Crystal, Symmetry, Case, Method, Ionization potential (IP) [eV]
In2GeS, "I-42d, No. 122", (110) facet, r2SCAN+rVV10, 5.02
TlBi2F7, Cmmm, (010) surface, r2SCAN+rVV10, 6.21
Mg5P8, "C2/m, No. 12", (010) facet, r2SCAN, 4.34
Bi5Fe2O12, C2/m, (11-1) surface, r2SCAN, 4.86
AgBiP2S6, "P-1, No. 2", (01-1) facet, r2SCAN+rVV10, 6.06
spinel CdIn2O4, "Fd-3m, No. 227", (100) facet, r2SCAN+rVV10, 5.90
β-InSe, P63/mmc, (0001) surface, r2SCAN+rVV10, 5.94
Li2MgH4, "Cmmm, No. 65", (110) facet, r2SCAN, 6.20